rhombohedral LiSbO3 (R-3), temperature: 300, carriers: electrons, doping: 19 | strained cells' stresses (r²SCAN+rVV10) | P-wave modulus M as provided to AMSET: 131 GPa